DFT results

gaseous Ru(Me-amd)(CO)2, name: dicarbonyl(N,N'-dimethylacetamidinato)ruthenium | ωB97M-V without VV10//ωB97X-D3(BJ) | net dipole moment 4.00 D
an isolated pair of neutral Mn and Y atoms, lowest electronic state found, relative to the separate atoms | scalar-relativistic Hartree-Fock (remark: not checked against measurements) | pair potential V(r) at r = 2 Å 4.013 eV | pair potential V(r) at r = 2.2 Å 2.274 eV
cyclo[CH2CH2CH2CH2CHCH] adsorbed on Si/Ti-terminated C54-TiSi2(131) (axes a < b < c) | detailed balance with unit sticking on optB88-vdW//rev-vdW-DF2 (remark: the same calculation in rev-vdW-DF2 missed its lab check on binding energies) | log₁₀ of the desorption rate coefficient in s⁻¹ at 200 °C 6.0 | log₁₀ of the desorption rate coefficient in s⁻¹ at 300 °C 8.1 | log₁₀ of the desorption rate coefficient in s⁻¹ at 400 °C 9.5
non-crystalline In–Ga–Zn oxide with [In]:[Ga]:[Zn] = 2:1:3, O atom (bonded to 4 In; 2.73 Å from the defect) at an O vacancy holding two H (charge +2; as one H on metal and a hydroxyl; the missing O was bonded to 1 In and 2 Zn; nearest metals Zn at 1.9 Å, In at 2.2 Å, Zn at 2.4 Å, In at 3.1 Å and Zn at 3.6 Å) | r2SCAN (remark: not checked against measurements; a learned potential made the glass; without the cell's charged background, about 0.2 eV higher per unit of positive charge; with the core hole its sign may differ) | O 1s binding energy shift in the initial-state approximation, relative to the O mean in the pristine film 0.52 eV | change in the atom's initial-state O 1s binding energy on introducing the defect 0.44 eV
non-crystalline In–Ga–Zn oxide with [In]:[Ga]:[Zn] = 2:1:2, O atom (bonded to 2 In, 1 Ga and 1 Zn at 1.86 to 2.20 Å), melt-quench model no. 2, without defects | HSE06 on r2SCAN geometries (remark: such values missed their lab check; a learned potential made the glass) | ¹⁷O C_Q -2.51 MHz
monoclinic ZrO2, Li on the Zr site, spin state with total moment 1 μB for defect charge 0 and 0 μB for defect charge -1 | HSE06 (remark: such energies were too low in their lab check) | vertical emission energy for radiative electron capture at charge state 0 2.09 eV | vertical defect-to-conduction-band transition energy, initial charge -1 5.11 eV
amorphous Ga-Zn mixed oxide with a molar Ga-to-Zn ratio of 5:1, Ga atom (bonded to 5 O; 3.50 Å from the defect) at an O vacancy (charge +2; the missing O was bonded to 3 Ga; nearest metals Ga at 2.3 Å, Ga at 2.3 Å, Ga at 2.6 Å, Ga at 2.8 Å and Ga at 3.5 Å) | r2SCAN (remark: such values missed their lab check; a learned potential made the glass) | ⁷¹Ga quadrupolar coupling constant C_Q -12.4 MHz | electric-field-gradient (EFG) asymmetry η 0.62
alpha-quartz SiO2 [P3221], Mg on Si's site next to a vacancy of O, in its lowest form at each charge | DD-r2SCAN (remark: its two charges lie on unlike sites or axes; not checked against measurements) | trap level E_t − E_v (-1/-2) 7.22 eV | pressure derivative of the (-1/-2) level position above the valence-band maximum -34 meV/GPa | d(E_C − E_T)/dp, -1/-2 level 163 meV/GPa